r2SCAN+rVV10 run on α-cristobalite SiO2(101) with 4.9 single silanols per nm², reaction O-V(NEtMe)3* + H2O → O-V(NEtMe)2(OH)* + HNEtMe (co-reactant's ligand exchange; following O-H* + V(NEtMe)4 → O-V(NEtMe)3* + HNEtMe; the grafted V is bonded to one O of the surface), 1.63 nm² cell (remark: not checked against measurements) finished: reactant adsorption energy (negative if bound) = -0.68 eV, reaction energy after desorption of the gaseous product, relative to the separated reactants = -0.15 eV, ΔE_rxn from the separated reactants to the separated products, at the most favourable site found = -0.39 eV, ΔE_rxn from the separated reactants to the adsorbed products, prior to desorption = -0.85 eV, desorption energy of the gaseous product = 0.70 eV
r²SCAN run on tetragonal Al3Ru2 [I4/mmm], freestanding (001) thin film (t = 2.14 nm), 15 atomic layers thick, Al surface and Ru subsurface layers on each side, 1.26 Å apart before relaxation (remark: not checked against measurements) finished: energy ΔE above the bulk crystalline phase (T = 0 K) = 0.108 eV atom⁻¹, surface excess energy based on nominal area at 0 K = 1.37 J m⁻²
HSE run on SiO2 on Si0.75Ge0.25(001) with the in-plane lattice parameter of the Si0.75Ge0.25 fixed to that of Si, Si dangling bond (backed by two Si and one Ge, a centre of the Pb family) with added Cl near the interface, depth in Si0.75Ge0.25 = 0.9 Å, relative to interface 1 (remark: one site in one model; the site was built around H, so may be tight; a lower structure may be missing; not checked against measurements) finished: E_b(Cl) at constant q = 0 (vs. free Cl atom, E_b > 0 means bound) = 3.81 eV, binding energy relative to an isolated Cl atom (positive if bound) with the Fermi level at the valence band maximum of Si0.75Ge0.25 = 3.81 eV, BE w.r.t. free Cl atom (positive = bound, midgap E_F in Si0.75Ge0.25) = 3.81 eV, energy cost of removing the bound Cl as a free atom with E_F at the conduction band edge of Si0.75Ge0.25 = 3.46 eV
HSE run on rhombohedral PZT 50/50 [R3m], Co interstitial (remark: a lower state may be missing; this method missed its lab check on levels) finished: ZPL energy for hole capture by the +1 charge state = 2.46 eV, Franck-Condon shift d_FC for capture of a hole by a center of charge +1 = 0.96 eV, ⟨ħω⟩ (h⁺ capture, initial q = +1) = 49 meV, ΔE_b (classical, nonradiative hole capture, q = +1) = 0.58 eV, free-to-bound emission peak (radiative hole capture, initial q = +1) = 1.50 eV, emission linewidth at 300 K for hole capture by the +1 charge state = 0.60 eV